DFT results

compound, space group, theory, average Ag-site bond length (2 nearest neighbors) [Å]
InAgP2O6, C2, PBE+D3(BJ), 2.551